First-principles data

At the r²SCAN+SOC level, weberite-type La3NbO7 (space group Pnma) (+2.4% equibiaxial strain in (100)) shows a hole mass (harmonic mean over directions) of 2.899 m_e. At the DFT-r2SCAN level, HfZrTi2O8 (space group Pm) shows a hole mass (harmonic mean over directions) of 1.911 m_e. According to r²SCAN+D3(BJ), InGa3Te2Se2 (space group Cm) has a hole mass (harmonic mean over directions) of 0.250 m_e. According to DFT-r2SCAN, α-quartz silica (remark: doubtful) has a hole mass (harmonic mean over directions) of 3.263 m_e. According to DFT-r2SCAN, HfSi2O6 (space group C222) (5 GPa) (remark: doubtful) has a hole mass (harmonic mean over directions) of 1.779 m_e. According to rMS-RPBEl, SrLa2Nb2O9 (space group I4/mmm) has a hole mass (harmonic mean over directions) of 2.401 m_e. At the vdW-DF2 level, BaLa2O4 (space group Cmcm) shows a hole mass (harmonic mean over directions) of 1.848 m_e. At the SCC-DFTB+LJ (tight binding) level, n-butane (C4H10) (2 GPa) (remark: doubtful) shows a hole mass (harmonic mean over directions) of 4.574 m_e. At the DFT-PBEsol level, MgSiAsP (space group C2) (C2-ordered) shows a hole mass (harmonic mean over directions) of 0.292 m_e and an energy relative to the I212121 order of 0.200 meV/atom. According to LAK, CsKO2 (space group C2/c) has a hole mass (harmonic mean over directions) of 3.512 m_e. According to DFT-HSE06, KVCl6 (space group F-43m) (remark: doubtful) has a hole mass (harmonic mean over directions) of 1.866 m_e. At the DFT (LDA) level, carbon ditelluride (CTe2) (space group Pbcn) (1 GPa) shows a hole mass (harmonic mean over directions) of 0.269 m_e.